DFT results

Crystal; Symmetry; Case; Theory; Net spin moment of the cell [μB]; Largest spin moment on one atom [μB]
cubic Na₃Bi; -; neutral vacancy on the Bi sublattice (VBi), 32-atom host supercell; r2SCAN; 1; 0.029
Ca2 F1 N1; R3̄m; neutral vacancy on the N sublattice (VN), 28-atom host supercell; LDA; 1; 0.154